Simulation summary

[r²SCAN] barium metatantalate (BaTa2O6) [C2/m], Mo incorporated on the Ta sublattice (Mo_Ta), 1 in 12 (remark: doubtful: two programs disagree under PBEsol): largest spin moment on one atom = 0.500 μB
[HSE06] Cr4NiGaS8 [I-4m2] (remark: doubtful): largest spin moment on one atom = 3.005 μB
[r²SCAN] SrCrF4 [I4/mcm], neutral native Sr interstitial (Sr_i), 24-atom cell (remark: doubtful: two programs disagree under PBEsol): largest spin moment on one atom = 4.266 μB
[HSE06] cesium sodium iron chloride double perovskite [Fm-3m], (110) facet, 7.3 Å film: largest spin moment on one atom = 4.147 μB
[r²SCAN] Sc3Ga3Al2N8 [Cmm2], neutral vacancy on the Ga sublattice (V_Ga) (site 2 of 2), 32-atom cell: largest spin moment on one atom = 0.679 μB
[HISS] KH2NiPO5 [Pmn21], (100) facet, 5.5 Å film: largest spin moment on one atom = 1.733 μB
[HSEsol] Ir3In7 [Im-3m], neutral Ir-on-In antisite (Ir_In) (7-fold site), 40-atom cell: largest spin moment on one atom = 0.677 μB
[DSH] hexagonal InGaO3, Be incorporated on the Ga sublattice (Be_Ga), 1 in 6: largest spin moment on one atom = 0.613 μB